clean Cu(111), Mo(C6H6)2 adsorbed, lateral cell area: 0.88 nm² | r2SCAN+rVV10 | nearest-neighbor distance from the molecule's H to surface Cu 2.61 angstrom | adsorbate net charge from Bader analysis 0.31 e